DFT results

Compound  Symmetry  Functional  Bulk modulus B [GPa]
brownmillerite Sr2FeScO5  -  r²SCAN+U  120
AuThN  P4/nmm  DFT (r2SCAN)  95
LiCa7Mg16F48  P2  DFT (r2SCAN)  64
NpB6O12  C2/c  r²SCAN+rVV10  51
Bi12HfO20  I23  DFT (r2SCAN)  60
LiAgBeSiS4  I-4  DFT (r2SCAN)  63
Hf2Pb  P63/mmc  DFT (r2SCAN)  112
NiCoTe4  P2/m  DFT (r2SCAN)  62
ZnGe2P2  I41/amd  DFT (r2SCAN)  79
CsPd14AgBS2  P1  DFT-PBEsol  72
LuTi7N8  Fm-3m  DFT (r2SCAN)  278
Sr4Sb6O19  I41/amd  DFT (r2SCAN)  135
CaBi2O4  C2/m  r²SCAN+U  26
Ga3AlSb4  P-43m  r²SCAN+rVV10  56
La4V3SiO16  P-4m2  r²SCAN+U  116
SrGa2B2O7  Cmcm  DFT (r2SCAN)  92
K2TaSe2  P63/mmc  r²SCAN+rVV10  36
Ta3SiTe6  Pnma  r²SCAN+rVV10  41
GeSi14C15  Cm  r²SCAN+rVV10  227
La2AlMoO6  P21/c  r²SCAN+U  183
Ru2Ir2Si3As  P21/c  DFT (r2SCAN)  231
Ba3PdNb2O9  P-3m1  DFT (r2SCAN)  147
Ba2MnO4  Pnma  DFT (r2SCAN)  72
Ba2NiGe2  P-1  DFT (r2SCAN)  33
CoNiZnGa5  Pmn21  r²SCAN+rVV10  109
La4Ni3Ir  Imm2  DFT (r2SCAN)  56
CsTiO2  I-42d  r²SCAN+U  52
Ti4Be2C5  P-3m1  DFT (r2SCAN)  251
TlIn30TcO32  P4mm  DFT (r2SCAN)  93
Tl2MoO4  C2  DFT (r2SCAN)  23
orthorhombic BaNb2O6  C2221  DFT (r2SCAN)  97
SrMo2Si2C  P4/mmm  DFT (r2SCAN)  150